DFT results

DFT-HSE06 gives tetragonal TiZnN2 in I-42d (carriers: electrons) a minimum eigenvalue of the electron effective mass tensor at the HSE06 level of 0.66 m₀, a maximum eigenvalue of the electron effective mass tensor at the HSE06 level of 0.74 m₀, an assured conduction-band density of states effective mass at the HSE06 level of 0.68 m₀, a HSE06 Fermi surface complexity factor for electrons of 1, an assured electron Fermi-surface complexity factor Nv*K* at the HSE06 level of 1 and a smallest HSE06 direct gap between the first and second conduction bands near the band edge of 1.39 eV.